First-principles data

[r2SCAN meta-GGA] BBO (BaB2O4) (No. 148), (01-15) face: surface formation energy = 0.37 J/m²
[r2SCAN+rVV10] Bi3B4Br5 (R3), (11-23) surface (remark: may be polar): surface formation energy = 0.25 J/m²
[r2SCAN meta-GGA] Zn2Ti3Ta2O13 (P-1), (103) surface: surface formation energy = 1.11 J/m²
[r2SCAN meta-GGA] Pd4Sn(10-11) surface (No. 166): surface formation energy = 1.38 J/m²
[r2SCAN meta-GGA] Ta2Al2GeSi(111) surface (No. 38): surface formation energy = 1.58 J/m²
[r2SCAN+rVV10] Be5Sb2Te4(160) surface (No. 20): surface formation energy = 0.61 J/m²
[r2SCAN meta-GGA] BaCaTi2O6 (Pmc21), (001) surface: surface formation energy = 1.29 J/m²
[r2SCAN meta-GGA] Ho16Ga31Sb(112) surface (No. 8): surface formation energy = 1.09 J/m²
[r2SCAN+rVV10] Na2LuBiTe4 (P2/c), (20-1) surface: surface formation energy = 0.45 J/m²
[r2SCAN meta-GGA] tsumoite (bismuth monotelluride), (0001) face: surface formation energy = 0.04 J/m²
[r2SCAN meta-GGA] Cu2SeS (R3m), (0001) surface: surface formation energy = 0.10 J/m²
[r2SCAN meta-GGA] CsBa2Sr2Ca2H5S4(001) surface (No. 139): surface formation energy = 0.33 J/m²
[r2SCAN meta-GGA] W2NiOsB2(011) surface (No. 31), spin polarization neglected: surface formation energy = 3.17 J/m²
[r2SCAN meta-GGA] Nd5CSe4(151) surface (No. 12): surface formation energy = 0.63 J/m²
[r2SCAN meta-GGA] PbGe51(02-21) surface (No. 146) (remark: may be polar): surface formation energy = 1.15 J/m²
[r2SCAN meta-GGA] Ni7GaO12(10-17) surface (No. 146): surface formation energy = 1.39 J/m²
[r2SCAN+rVV10] MgHg2ZnSe4 (I-4), (102) surface: surface formation energy = 0.44 J/m²
[r2SCAN meta-GGA] RhSnBr5(10-1) surface (No. 4): surface formation energy = 0.02 J/m²
[r2SCAN meta-GGA] Cu2Mo4O13 (P-1), (011) surface: surface formation energy = 0.29 J/m²
[r2SCAN meta-GGA] Al2BN3(110) surface (No. 36): surface formation energy = 1.82 J/m²
[r2SCAN meta-GGA] LiPb3SiSe4Cl3(11-20) surface (No. 173): surface formation energy = 0.22 J/m²
[r2SCAN+rVV10] wolframite-type InVO4 (P2/c), (010) surface: surface formation energy = 0.88 J/m²
[r2SCAN+rVV10] Rb4AsBr3(100) surface (No. 4): surface formation energy = 0.15 J/m²
[r2SCAN meta-GGA] Li2Mo3Se4 (P-1), (101) surface (remark: may be polar): surface formation energy = 0.48 J/m²
[r2SCAN meta-GGA] Hf2BN(0001) surface (No. 160): surface formation energy = 2.44 J/m²
[r2SCAN+rVV10] Mg4As2Te (Fd-3m), (111) surface: surface formation energy = 0.92 J/m²
[DFT (PBEsol)] Zr15WO9N16(01-12) surface (No. 146) (remark: may be polar): surface formation energy = 1.96 J/m²
[r2SCAN meta-GGA] Sc2AsP (Fd-3m), (100) surface: surface formation energy = 0.78 J/m²
[r2SCAN meta-GGA] AgCr2F7(10-1) surface (No. 2): surface formation energy = 0.83 J/m²
[DFT (PBEsol)] Ho2Pt(010) surface (No. 62): surface formation energy = 1.21 J/m²
[DFT (PBEsol)] Ti2ReAl(210) surface (No. 225): surface formation energy = 2.51 J/m²
[r2SCAN meta-GGA] Sc6ReN8(100) surface (No. 225): surface formation energy = 1.13 J/m²